Simulation summary

crystal	symmetry	system	method	remark	work function [eV]
(1 0 1) tetragonal MoPt5Cu4 surface	No. 123	10.9 Å film	HSE06	-	4.95
(10-10) hexagonal CaCu2Ge surface	No. 194	3.6 Å film	r2SCAN+SOC	-	3.28
(11-20) hexagonal CaAu3Zn3 surface	No. 176	8.3 Å film	HSE06	-	3.97
LiMoOsAl	F-43m	(110) surface, 10.6 Å film	r2SCAN	-	4.09
V4InAlC2	P-6m2	(11-20) surface, 4.4 Å film	r2SCAN+D3(BJ)-ATM	-	4.22
(1 0 0) monoclinic Ag4ZnIn2 surface	No. 12	5.8 Å film	HSE06	-	4.05
(0 0 1) monoclinic FeAs4 surface	No. 12	18.6 Å film	HSE06	-	4.90
(1 0 0) tetragonal MgScHf surface	No. 129	6.3 Å film	PBEsol	-	3.49
TiNiGe	-	(110) surface slab, about 8 Å thick (on the ordered crystal's own axes), with Sn for the outermost Ge	optB88-vdW	-	4.45
(11-20) hexagonal NiCu3 surface	No. 187	3.7 Å film	HSE06	doubtful	4.40
(0 0 1) tetragonal tantalum diarsenide surface	No. 139	8.5 Å film	PBEsol	-	4.88
(0 1 0) monoclinic Sn2Si5C surface	No. 8	7.7 Å film	PBEsol	-	4.74
Sr2BiF2	-	(101) surface slab, about 8 Å thick (on the ordered crystal's own axes), with Cl for the outermost F	PBEsol	-	2.89
Y3Co	Pnma	(001) surface, 15.4 Å film	PBEsol	-	3.38
(0 1 0) monoclinic Ca2Zn3In surface	No. 8	4.5 Å film	PBEsol	-	3.37
Ni2AuIn4	-	(10-11) surface slab, about 7 Å thick (on the ordered crystal's own axes), with Ag for the outermost In	SOGGA	-	4.21
(1 0 0) orthorhombic Ta2VRu5 surface	No. 55	10.7 Å film	r2SCAN+SOC	-	4.08
PtAg3	-	(010) surface slab, about 8 Å thick ({110} on the underlying cubic axes), with Au for the outermost Ag	PBEsol	-	5.18
WPt2Ni	-	(100) surface slab, about 10 Å thick ({110} on the underlying tetragonal axes), with Pd for the outermost Ni	GAM	-	5.06
Ta2CSb2	R-3m	sheet, 2 layers	r2SCAN+rVV10	doubtful	4.54
MgZn3O4	Cmcm	(100) surface, 7.8 Å film	PBEsol	-	5.88
(1 1 0) tetragonal Ti8Nb surface	No. 139	12.3 Å film	vdW-DF3-opt1	-	4.32
(1 0 0) tetragonal BaGa2Ge2 surface	No. 139	4.5 Å film	HSE12s	-	3.59
(1 1 0) tetragonal HfZrCSi surface	No. 123	12.5 Å film	MS-B86bl	-	4.43
(1 0 1) tetragonal LaRu2P2 surface	No. 139	7.5 Å film	PBEsol	-	4.71
Nb5WMn4	P4/mmm	(101) surface, 12.0 Å film	r2SCAN	-	3.96
(1 0 0) orthorhombic YNiGe2 surface	No. 63	4.0 Å film	r2SCAN+rVV10	-	4.08
(0 0 1) monoclinic RhAsP surface	No. 14	8.2 Å film	TASK	-	4.76
SmCo2Si2	I4/mmm	(101) surface, 10.8 Å film	PBEsol	-	4.67
1T-cobalt diselenide	-	two-dimensional structure, 1 layer	HSE06	-	6.25
AuIn	Cmcm	(001) surface, 10.7 Å film	PBEsol	-	4.47
IrPt	-	(001) surface slab, about 8 Å thick	HSE06	-	5.77